Computed values

| Compound | System | Functional | Remark | log10 γ (reaction probability per gas-phase collision with the surface, no blocking by the layer, 300 °C) |
|---|---|---|---|---|
| reaction Mo(CH2CHCH2)Cp(CO)2* → Mo(CH2CHCH)Cp(CO)2* + H* on Mo(110) precovered with 11.4 H per nm² | supercell area of 1.75 nm² | harmonic transition-state theory on optB88-vdW//rev-vdW-DF2 | the same calculation in rev-vdW-DF2 missed its lab check on clean surfaces' barriers; may be too fast, as any rise to the separated fragments isn't counted | 0.0 |